According to r2SCAN, the 119Sn Mössbauer spectrum of Sn4Rh2Sr3 (space group C2/m) has a mean isomer shift against CaSnO3 or SnO2 of 2.00 mm/s.
At the r2SCAN level, the 119Sn Mössbauer spectrum of Ti13Sn3 (space group Amm2) shows a mean isomer shift against CaSnO3 or SnO2 of 1.50 mm/s.
At the r2SCAN level, the 119Sn Mössbauer spectrum of Sn4Pt2Ru (space group R-3m) shows a mean isomer shift against CaSnO3 or SnO2 of 1.90 mm/s.
At the r2SCAN level, the 119Sn Mössbauer spectrum of ScNbSnC (space group P-6m2) shows a mean isomer shift against CaSnO3 or SnO2 of 2.06 mm/s.
At the r2SCAN level, the 119Sn Mössbauer spectrum of La2ScPd4Sn3 (space group P-4m2) shows a mean isomer shift against CaSnO3 or SnO2 of 1.65 mm/s.
At the r2SCAN+rVV10 level, the 119Sn Mössbauer spectrum of Sn4Sb2TeSe (space group Fmm2) shows a mean isomer shift against CaSnO3 or SnO2 of 2.95 mm/s.
At the r2SCAN level, the 119Sn Mössbauer spectrum of Sn2Ga3Fe5 (space group Cmcm) shows a mean isomer shift against CaSnO3 or SnO2 of 1.64 mm/s.
According to r2SCAN+rVV10, the 119Sn Mössbauer spectrum of SnF3 (space group P-1) has a mean isomer shift against CaSnO3 or SnO2 of 1.77 mm/s.
At the r2SCAN level, the 119Sn Mössbauer spectrum of Sn7Zn2Ca3 (space group P2/m) shows a mean isomer shift against CaSnO3 or SnO2 of 2.36 mm/s.
According to r2SCAN, the 119Sn Mössbauer spectrum of Y3Pd4Sn4 (space group Immm) has a mean isomer shift against CaSnO3 or SnO2 of 1.74 mm/s.
At the r2SCAN level, the 119Sn Mössbauer spectrum of Sn4Pd2Y3 (space group C2/m) shows a mean isomer shift against CaSnO3 or SnO2 of 1.84 mm/s.
At the r2SCAN level, the 119Sn Mössbauer spectrum of Sn3Ca3Sr4N2 (space group Cmmm) shows a mean isomer shift against CaSnO3 or SnO2 of 1.97 mm/s.